DFT results

[r2SCAN+rVV10] InVO4(010) [Cmcm] with an Er2O2Se(0001) [P-3m1] overlayer: ideal work of separation (W_sep) = 1.00 J/m^2, smallest cross-interface atomic separation = 1.85 angstrom, dipole-induced potential shift at the interface = -1.43 eV
[r2SCAN+rVV10] interface between Ru(0001) and BaO(110) (remark: this method failed a lab check: a work of adhesion's change between two substrates): separation work = 1.22 J/m^2, W_ad (capped at 2γ_metal) = 1.22 J/m^2, contact angle = 129 deg
[r2SCAN+rVV10 with HSE06 band edges] NiMnSb(111) [F-43m]/MoS2(0001) [R3m] (remark: this method failed a lab check: a barrier's change between two metals on one substrate): barrier height Φ_Bn = 0.50 eV, barrier height Φ_Bp = 0.91 eV
[r2SCAN] CdSe(0001)–WC interface: specific interfacial energy = 1.94 J/m^2
[r2SCAN] H-terminated diamond(001)–Pd2B interface: specific interfacial energy = 1.46 J/m^2
[HSE06+SOC] AlGaN (50% Al)/AlGaN (12.5% Al) heterojunction grown on GaN(0001): conduction band discontinuity ΔE_c (positive if higher in the second layer) = -0.425 eV, theoretical E_g(first layer) = 4.121 eV, theoretical E_g(second layer) = 3.466 eV
[r2SCAN+rVV10] MnAs(10-10) [P63/mmc] with a Co(10-11) [P63/mmc] overlayer: ideal work of separation (W_sep) = 3.03 J/m^2, smallest cross-interface atomic separation = 2.33 angstrom, CPD = 0.15 eV
[r2SCAN+rVV10] CaGa4O7(100) [C2/c] with a MoO2(100) [P42/mnm] overlayer (remark: this method failed a lab check: work of separation): ideal work of separation (W_sep) = 1.83 J/m^2
[r2SCAN+rVV10] CdSe(10-10) [P63mc] with a CuSe2(010) [Pnnm] overlayer (remark: this method failed a lab check: work of separation): ideal work of separation (W_sep) = 0.32 J/m^2
[r2SCAN+rVV10] B6P(0001) [R-3m] with a Ti(0001) [P63/mmc] overlayer (remark: this method failed a lab check: work of separation): ideal work of separation (W_sep) = 5.51 J/m^2
[r2SCAN+rVV10] 1L MoS2 with a ZrO2(101) [P42/nmc] overlayer (remark: this method missed its lab check): optical dielectric constant of the film along the surface normal = 5.11
[HSE06+SOC] Hg0.3125Mg0.6875Se/InAs0.625P0.375 on InP(110): valence band discontinuity ΔE_v (positive if higher in the first layer) = -0.999 eV, theoretical E_g(first layer) = 1.898 eV, theoretical E_g(second layer) = 0.726 eV
[r2SCAN+rVV10] LiNbO2(0001) [P63/mmc] with a FeNi3(111) [Pm-3m] overlayer: smallest cross-interface atomic separation = 2.58 angstrom, dipole-induced potential shift at the interface = 3.45 eV
[r2SCAN+rVV10 with HSE06 band edges] CaMg2Sb2(0001) [P-3m1] covered by BaSiF6(11-20) [R-3m]: valence band discontinuity ΔE_v (positive if higher in the film) = -7.31 eV, conduction band discontinuity ΔE_c (positive if higher in the film) = 1.83 eV
[r2SCAN+rVV10 with HSE06 band edges] R-3c In5Cl9(10-11) on P4/ncc Sr3SiO5(101): valence band discontinuity ΔE_v (positive if higher in the film) = -0.14 eV, conduction band discontinuity ΔE_c (positive if higher in the film) = -2.07 eV
[HSE06] AlSb(100) [F-43m] covered by GaSb(100) [F-43m], fit 2 (remark: this method missed its lab check): conduction band discontinuity ΔE_c (positive if higher in the film) = -0.43 eV [measured: the interface of GaSb with AlSb: conduction band offset = 0.51 eV (in size, (100) face, AlSb on GaSb(100), photoemission)]
[r2SCAN+rVV10] PrH2(111) [Fm-3m] with a Ni3Sn4(20-1) [C2/m] overlayer: ideal work of separation (W_sep) = 1.96 J/m^2, smallest cross-interface atomic separation = 1.63 angstrom, CPD = 1.56 eV
[r2SCAN with HSE06 band edges] Ir3Sr on amorphous SiO2 (remark: a learned potential made the glass; doubtful): barrier height Φ_Bp = 6.16 eV
[r2SCAN+rVV10] P4mm PbTiO3(100) on R-3 SbI3(01-12): ideal work of separation (W_sep) = 0.27 J/m^2, smallest cross-interface atomic separation = 3.08 angstrom, dipole-induced potential shift at the interface = 0.36 eV
[r2SCAN with HSE06 band edges] H-terminated diamond(110)–MoP interface (remark: this method failed its lab check): barrier height Φ_Bn = 4.92 eV, barrier height Φ_Bp = 0.38 eV
[r2SCAN+rVV10] P63/mmc NiSb(0001) on P213 RuGe(100) (remark: this method failed a lab check: work of separation): ideal work of separation (W_sep) = 3.16 J/m^2
[a dielectric-dependent hybrid+SOC] LaAlO3/CaTiO3 heterojunction grown on LSAT(001): valence band discontinuity ΔE_v (positive if higher in the first layer) = -0.091 eV, theoretical E_g(first layer) = 5.449 eV, theoretical E_g(second layer) = 3.886 eV
[r2SCAN] substitutional Ge on the Si site at the TiSi(001)/Si(111) interface, 1.95×10¹⁴/cm² (remark: the contact is strongly strained; an idealized interface; this method failed its lab check): E(Si site, interior of Si) − E(main interface site) = 0.09 eV, energy for Si-site substitution in the sixth atomic plane of Si with respect to the main interfacial site = 0.09 eV, ΔE (substituting for Si in Si atomic layer 3, relative to the main interface site) = 0.09 eV, ΔE (substituting for Si in Si atomic layer 2, relative to the main interface site) = 0.09 eV, energy on the substitutional site in the first atomic layer of Si relative to the main interface site = 0.00 eV, relative energy E_rel at the silicon site in the 1st atomic plane of TiSi (main interface site taken as zero) = 0.02 eV
[r2SCAN with hybrid band edges] amorphous B0.7Y0.3O1.5/GaN gate stack (remark: a learned potential made the glass; this method failed a lab check: barrier for electrons): conduction-edge offset (barrier for electrons) = 3.401 eV
[r2SCAN+rVV10] ErNiSb(110) [F-43m] with a Ni3Ge(110) [Pm-3m] overlayer: smallest cross-interface atomic separation = 2.43 angstrom, dipole-induced potential shift at the interface = 0.41 eV
[r2SCAN+rVV10] Cu2ZnSnSe4(100) [I-4] with a ZrSi(010) [Cmcm] overlayer: smallest cross-interface atomic separation = 2.29 angstrom, dipole-induced potential shift at the interface = -0.09 eV
[r2SCAN+rVV10] ZnS(110) [F-43m] with a MgPd(110) [Pm-3m] overlayer: smallest cross-interface atomic separation = 2.48 angstrom, dipole-induced potential shift at the interface = -0.31 eV
[r2SCAN+rVV10] interface between Sb(0001) and BaSO4(001) (remark: this method failed a lab check: a work of adhesion's change between two substrates): separation work = 0.23 J/m^2, W_ad (capped at 2γ_metal) = 0.23 J/m^2, contact angle = 104 deg
[r2SCAN+rVV10] CaF2(111) [Fm-3m] with a LaPd3(111) [Pm-3m] overlayer (remark: this method failed a lab check: work of separation): ideal work of separation (W_sep) = 0.58 J/m^2
[r2SCAN+rVV10 with HSE06 band edges] InGaP2(100) [P-4m2] [zincblende (110)] covered by Bi2O2Te(103) [I4/mmm]: valence band discontinuity ΔE_v (positive if higher in the film) = 0.36 eV
[r2SCAN+rVV10 with HSE06 band edges] Ba2NF(10-14) [R-3m] covered by Ba3V2O8(01-12) [R-3m]: valence band discontinuity ΔE_v (positive if higher in the film) = -4.36 eV, conduction band discontinuity ΔE_c (positive if higher in the film) = -0.85 eV
[r2SCAN] TiPt3 on ZnSe(001): specific interfacial energy = 1.25 J/m^2